Calculated properties

When a surface Ti atom (bonded to 8 Si, and to Br of the adsorbate; level with the adsorbate-free surface's top heavy atom) beside intact adsorbed HBr on clean C54-TiSi₂(001) (coverage 0.64 × 10¹⁴ cm⁻²) is calculated with PBEsol ΔSCF on r2SCAN+rVV10 geometries (remark: its lab check passed, but had no case like this; the thin slab distorts; the surface is metastable, as it has a lower form; its calibration, in a metal, may not carry over; at best metastable, as a reacted form is lower), the Ti 2p3/2 XPS peak position on a Fermi-referenced binding-energy scale calibrated with one measured line is 453.84 eV.